First-principles data

Within PBEsol, Zr2CoNi2PdGe3 (Amm2) (remark: doubtful: the cell and its end members may not have kept one structure) is found to have a Zr2CoPd3Ge3–Zr2CoNi3Ge3 mixing energy (Amm2 endmembers as reference) of -7.631 meV atom⁻¹.